Simulation summary

BiMoS (space group C2/m, #12) was studied in r²SCAN+rVV10, where its formation energy equals -0.4 eV/atom.
A disordered solid solution of ZnGeAs0.75P1.25 (space group I-42d, #122) was studied in r2SCAN, where its formation energy equals -0.3 eV/atom.
Within r2SCAN, tetragonal SrBi2Ta2O9 is found to have a formation energy of -2.6 eV/atom.
C7H8O2S (space group P2_1/c, #14) was studied in r²SCAN+rVV10, where its formation energy equals -0.2 eV/atom.
A disordered solid solution of Pb0.756Zn0.244Se (space group Fm-3m, #225) was studied in r²SCAN+rVV10 (remark: The cell didn't keep the structure that is given, since its atoms moved up to 1.0 Å from their sites, so its values are those of a distorted form), where its formation energy equals -0.6 eV/atom.
A disordered solid solution of MgSi0.875Ge0.125P2 (space group I-42d, #122) was studied in r2SCAN, where its formation energy equals -0.5 eV/atom.
Within r2SCAN, LiInMo3O8 (space group P3m1) is found to have a formation energy of -2.1 eV/atom.
Hf2Cr2C3 (space group C2/m, #12) was studied in r2SCAN, where its formation energy equals -0.6 eV/atom.